DFT results

HSE06 ΔSCF on r2SCAN+rVV10 geometries run on Si(100)-p(2×2) (clean, buckled dimers), C atom (in C4H10AlO; bonded to H, O and 2 C) of reacted AlMe2(OiPr) (split into C4H10AlO (on Si) and CH3 (on Si)), coverage = 0.85/nm2 (remark: not checked against measurements; other products may be lower; less sure, as electrons probably drifted into a level that the hole pulls down) finished: chemical shift of the C 1s binding energy against C with H, O and 2 C neighbours in a free dimethylaluminium isopropoxide (DMAI) molecule = 0.38 eV
HSE06 ΔSCF on r2SCAN+rVV10 geometries run on hydroxylated monoclinic HfO2(-111), with 2.3 terminal OH and 2.3 bridging OH per nm², C atom (bonded to 3 H and O; one of 3 alike) of intact adsorbed Si(nPr)(OMe)3, coverage 0.76 per nm² (remark: not checked against measurements) finished: core-level C 1s binding-energy shift (relative to C bonded to 3 H and O in gaseous Si(nPr)(OMe)3) = -0.82 eV